Q: What does our DFT code (LDA) give for Tl in the Ag matrix at +0.9 GPa and a temperature of 500 °C (remark: positive pressure is hydrostatic tension)?
A: The exchange barrier is 0.388 eV, the solute's relaxation volume is 7.00 Å³, the activation energy of the solute's diffusion is 1.70 eV and the log10 of the solute's D in cm²/s is -12.90.

Task: estimate the DFT code (LDA) result for Cd in the Cu matrix at −0.8 GPa and a temperature of 445 °C (remark: positive pressure is hydrostatic tension).
Answer: exchange barrier 0.495 eV and log10 of the solute's D in cm²/s -16.12

Task: estimate the PBEsol result for Tl in Cu at 450 °C and −0.5 GPa (remark: positive pressure is hydrostatic tension).
Answer: exchange barrier 0.296 eV, solute's relaxation volume 11.5 Å³ and attempt frequency 2.31 THz

Task: estimate the DFT code (LDA) result for Pb in the Ag matrix at −0.8 GPa and a temperature of 750 °C (remark: positive pressure is hydrostatic tension).
Answer: exchange barrier 0.385 eV, attempt frequency 1.74 THz, activation energy of the solute's diffusion 1.62 eV and log10 of the solute's D in cm²/s -9.966

Q: What does our DFT code (LDA) give for Zr in the Al matrix at +1.5 GPa and a temperature of 550 °C (remark: positive pressure is hydrostatic tension)?
A: The exchange barrier is 1.08 eV, the attempt frequency is 5.35 THz, the activation energy of the solute's diffusion is 1.80 eV and the log10 of the solute's D in cm²/s is -12.63.

Task: estimate the PBEsol result for Sb in Cu at 345 °C and +0.4 GPa (remark: positive pressure is hydrostatic tension).
Answer: exchange barrier 0.454 eV

Task: estimate the VASP (PBE) result for Bi in the Ir matrix at −0.5 GPa and a temperature of 400 °C (remark: positive pressure is hydrostatic tension).
Answer: exchange barrier 0.454 eV, solute's relaxation volume 8.74 Å³, attempt frequency 1.94 THz and log10 of the solute's D in cm²/s -22.83

Task: estimate the PBEsol result for Sb in the Rh matrix at −1.5 GPa and a temperature of 770 °C (remark: positive pressure is hydrostatic tension).
Answer: exchange barrier 0.887 eV and attempt frequency 2.42 THz

Task: estimate the DFT code (LDA) result for rhodium containing trace copper at 770 °C.
Answer: exchange barrier 0.984 eV, attempt frequency 3.15 THz, activation energy of the solute's diffusion 3.97 eV and log10 of the solute's D in cm²/s -20.68

Q: What does VASP (PBE) give for Al in Cu at 620 °C and +1.5 GPa (remark: positive pressure is hydrostatic tension)?
A: The exchange barrier is 0.572 eV, the solute's relaxation volume is 3.19 Å³, the activation energy of the solute's diffusion is 1.76 eV and the log10 of the solute's D in cm²/s is -11.69.